Calculated properties

[HISS] Ta4CoSi in P4/mcc, (101) surface, 3.9 Å film: computed band gap = 0.00 eV